AuSnBO4 [P1] | r²SCAN+rVV10 | cell volume per atom 11.9 Å3/atom